DFT results

cinnabar mercury(II) telluride (space group P3121) by PBE => energy of formation -0.11 eV/atom; vs measured: HgTe (F-43m): formation enthalpy -7.6 kcal/mol (298 K)
Hf2TaSi9C12 (space group P31m) by GFN1-xTB (tight binding) => volume 12.4 Å³/atom
MoPt intermetallic (space group P-6m2), neutral V_Mo, Pt-rich chemical potentials, 36 atoms per supercell, biaxial ε_∥ = -1% in (0001) by PBEsol => defect formation energy 1.63 eV
yttrium scandium indium nitride (YScInN3) (space group I4mm), (1 1 0)-oriented surface, slab thickness = 4.7 Å by PET-MAD-S 1.6+D3(BJ) (machine-learned potential) => surface energy 1.27 J/m2